First-principles data

Al<sub>3</sub>Ni<sub>2</sub> in #164, Zn diffusing by the vacancy mechanism, substitutional on the Al site, paired with V_Al; RPBE on r2SCAN geometries (remark: not checked against measurements; an upper bound; activation energies built on it missed their lab check); in-plane migration barrier, (001) plane: 0.67 eV; upper-bound activation energy for migration in three dimensions: 1.00 eV; energy of the highest solute–vacancy exchange transition state above the lowest-energy solute–vacancy pair: 0.51 eV
Ti2CN in I41/amd, V migration by the interstitial mechanism, an ordered alloy; PBEsol on r2SCAN geometries (remark: not checked against measurements); activation energy for migration in the [100] direction: 0.72 eV; migration energy for three-dimensional diffusion: 1.01 eV; dissolution energy of V at the rate-limiting saddle point (reference: bulk vanadium): 7.98 eV
NbAl3 in I4/mmm, Si migration by the vacancy mechanism, on Al's site, paired with a vacancy of Al; optB86b-vdW on r2SCAN geometries (remark: not checked against measurements; activation energies built on it missed their lab check); in-plane migration barrier, (001) plane: 1.03 eV; upper-bound activation energy for migration in three dimensions: 1.24 eV; energy of the highest solute–vacancy exchange transition state above the lowest-energy solute–vacancy pair: 1.00 eV
diffusion of the interstitial H in bulk tetragonal MoSi2; RPBE+D4 (remark: the same calculation in r2SCAN missed its lab check); activation barrier for migration: 0.47 eV
Si adatom on Ni/Si-terminated δ-Ni2Si(011), most stable termination, unreconstructed; RPBE (remark: the same calculation in r2SCAN missed its lab check on pure metals' adatoms; a lower path may exist; may depend on the cell's size; this ideal face wouldn't be stable in equilibrium); hopping barrier along [100]: 0.63 eV; E<sub>m</sub> (⊥ [100]): 0.52 eV
diffusion of the interstitial H along the Σ11 (113)[1-10] symmetric tilt grain boundary in fluorite NiSi2; DFT-r2SCAN (remark: not checked against measurements); migration barrier E<sub>m</sub>, [1-10] direction: 0.51 eV; migration barrier E<sub>m</sub>, [33-2] direction: 0.92 eV; excess migration barrier over bulk for the easiest direction: 0.23 eV; migration barrier in the easiest direction minus the bulk's, plus the segregation energy: -0.98 eV
TaN in P-62m, Re migration by the vacancy mechanism, on Ta's site, paired with a vacancy of Ta; optB86b-vdW on r2SCAN geometries (remark: not checked against measurements; activation energies built on it missed their lab check); activation energy for migration in the [001] direction: 3.89 eV; in-plane (001) migration barrier, upper bound: 5.34 eV; upper-bound activation energy for migration in three dimensions: 5.78 eV; energy of the highest solute–vacancy exchange transition state above the lowest-energy solute–vacancy pair: 3.07 eV
AlSc in #221, Bi diffusing by the vacancy mechanism, substitutional on the Al site, paired with V_Al; PBEsol on r2SCAN geometries (remark: not checked against measurements; the whole cell distorts, so it may depend on the cell's size; an upper bound; activation energies built on it missed their lab check); migration energy for three-dimensional diffusion: 2.53 eV; energy of the highest solute–vacancy exchange transition state above the lowest-energy solute–vacancy pair: 1.88 eV
Pd<sub>2</sub>Si in #189, Y diffusing by the vacancy mechanism, substitutional on the Pd site, paired with V_Pd; optB86b-vdW on r2SCAN geometries (remark: not checked against measurements; activation energies built on it missed their lab check); in-plane migration barrier, (001) plane: 1.24 eV; upper-bound activation energy for migration in three dimensions: 2.31 eV; energy of the highest solute–vacancy exchange transition state above the lowest-energy solute–vacancy pair: 0.86 eV
Al<sub>3</sub>Ru<sub>2</sub> in #139, Re diffusing by the vacancy mechanism, substitutional on the Ru site, paired with V_Ru; optB86b-vdW on r2SCAN geometries (remark: not checked against measurements; activation energies built on it missed their lab check); in-plane migration barrier, (001) plane: 2.96 eV; upper-bound activation energy for migration in three dimensions: 6.32 eV; energy of the highest solute–vacancy exchange transition state above the lowest-energy solute–vacancy pair: 3.00 eV
CHf in #225, Ag diffusing by the vacancy mechanism, substitutional on the C site, paired with V_C; optB86b-vdW on r2SCAN geometries (remark: not checked against measurements; activation energies built on it missed their lab check); migration energy for three-dimensional diffusion: 3.79 eV; energy of the highest solute–vacancy exchange transition state above the lowest-energy solute–vacancy pair: 2.32 eV
Ta in #229, Sb diffusing by the vacancy mechanism, substitutional on the Ta site, paired with V_Ta; PBEsol on r2SCAN geometries (remark: not checked against measurements); migration energy for three-dimensional diffusion: 1.08 eV; energy of the highest solute–vacancy exchange transition state above the lowest-energy solute–vacancy pair: 0.54 eV; solute–vacancy binding enthalpy at 0 K (positive when the pair is bound): 0.57 eV
B<sub>2</sub>Zr in #191, Ge diffusing by the vacancy mechanism, substitutional on the Zr site, paired with V_Zr; PBEsol on r2SCAN geometries (remark: not checked against measurements; activation energies built on it missed their lab check); in-plane migration barrier, (001) plane: 4.59 eV; upper-bound activation energy for migration in three dimensions: 8.46 eV; energy of the highest solute–vacancy exchange transition state above the lowest-energy solute–vacancy pair: 4.59 eV
Ti3SiC2 in P63/mmc, Fe migration by the interstitial mechanism; RPBE on r2SCAN geometries (remark: not checked against measurements); in-plane migration barrier, (001) plane: 0.55 eV; upper-bound activation energy for migration in three dimensions: 5.57 eV; dissolution energy of Fe at the rate-limiting saddle point (reference: bulk iron): 1.47 eV
diffusion of the pair of substitutional Ni and a vacancy on Si sites along the (131) twin boundary in C54 TiSi2, a shortest, c longest; DFT-PBEsol (remark: not checked against measurements); migration barrier E<sub>m</sub>, [10-1] direction: 1.69 eV; in-plane hopping barrier perpendicular to [10-1]: 1.78 eV; excess migration barrier over bulk for the easiest direction: 0.89 eV; migration barrier in the easiest direction minus the bulk's, plus the segregation energy: -1.13 eV
TaSi2 in P6222, Ga migration by the vacancy mechanism, on Si's site, paired with a vacancy of Si; optB86b-vdW on r2SCAN geometries (remark: not checked against measurements; activation energies built on it missed their lab check); in-plane migration barrier, (001) plane: 0.73 eV; upper-bound activation energy for migration in three dimensions: 0.83 eV; energy of the highest solute–vacancy exchange transition state above the lowest-energy solute–vacancy pair: 0.49 eV
diffusion of the pair of substitutional S and a vacancy on Ru sites in bulk CsCl-type RuAl; RPBE (remark: not checked against measurements; the defect's lowest form includes an antisite, and might come apart; a path might leave an antisite behind); activation barrier for migration: 1.96 eV
diffusion of the interstitial H along the coincidence interface of RuAl(110) with Si-terminated 3C-SiC(111), matched at 13:20 surface cells, rotated by 16.1°, SiC strained by 0.8% and -1.3%; RPBE (remark: the same calculation in r2SCAN missed its lab check; an idealized interface); migration barrier E<sub>m</sub>, [001] direction: 0.88 eV; migration barrier E<sub>m</sub>, [1-10] direction: 0.88 eV; excess migration barrier over bulk for the easiest direction: 0.68 eV; migration barrier in the easiest direction minus the bulk's, plus the segregation energy: 0.00 eV
cubic Sc2O3 in Ia-3, F migration by the vacancy mechanism, path: the lowest for long-range travel, on O's site, paired with a vacancy of O, charge +3; DFT-r2SCAN (remark: the pair may not be bound; not checked against measurements); migration energy ΔE<sub>m</sub>: 1.12 eV
Nb4N3 in I4/mmm, Pd migration by the vacancy mechanism, on Nb's site, paired with a vacancy of Nb; optB86b-vdW on r2SCAN geometries (remark: not checked against measurements; activation energies built on it missed their lab check); in-plane migration barrier, (001) plane: 3.43 eV; upper-bound activation energy for migration in three dimensions: 3.95 eV; energy of the highest solute–vacancy exchange transition state above the lowest-energy solute–vacancy pair: 1.69 eV
AuAl2 in Fm-3m, K migration by the vacancy mechanism, on Al's site, paired with a vacancy of Al; DFT-r2SCAN (remark: not checked against measurements; activation energies built on it missed their lab check); migration energy for three-dimensional diffusion: 1.22 eV
NbC in Fm-3m, Sn migration by the vacancy mechanism, on Nb's site, paired with a vacancy of Nb; PBEsol on r2SCAN geometries (remark: not checked against measurements; the ideal crystal is unstable in this method; an upper bound; activation energies built on it missed their lab check); migration energy for three-dimensional diffusion: 5.01 eV; energy of the highest solute–vacancy exchange transition state above the lowest-energy solute–vacancy pair: 1.86 eV
diffusion of the pair of substitutional Ta and a vacancy on Al sites along the Σ5 (310)[001] symmetric tilt grain boundary in L12 Al3Sc; DFT-r2SCAN (remark: not checked against measurements); migration barrier E<sub>m</sub>, [001] direction: 2.13 eV; migration barrier E<sub>m</sub>, [1-30] direction: 3.92 eV; excess migration barrier over bulk for the easiest direction: 0.57 eV; migration barrier in the easiest direction minus the bulk's, plus the segregation energy: -1.97 eV
wurtzite BeO in #186, migration of the Na interstitial, path: the lowest for long-range travel within one plane, charge +1; DFT-r2SCAN (remark: not checked against measurements); migration energy ΔE<sub>m</sub>: 0.60 eV; activation volume for migration (positive when the barrier increases with pressure): 0.2 Å³; slope of migration energy vs. tensile biaxial strain in the (001) plane: 98 meV/%; slope of the hopping barrier versus tensile strain for uniaxial loading along [100]: 37 meV/%